Compound & System & Method & Remark & TS bond length of the new Zn-N bond [Å] & TS bond length of the new C-H bond [Å] & TS bond length of the scissile Zn-C bond [Å] & TS bond length of the scissile N-H bond [Å] & Saddle-point imaginary-mode frequency (lower bound) [cm⁻¹] \\
\hline
otherwise clean AlN(10-10) surface & reaction Zn(C2H5)2(g) + NH2* → NH(ZnC2H5)* + C2H6(g) (exchange with a surface group; the two bonds swap partners) at a surface Al atom, a neighbouring N is H-terminated, 1.23 nm² supercell & r2SCAN+rVV10 & the saddle covers only a later part of the step & 1.92 & 1.34 & 3.68 & 1.47 & 1134 \\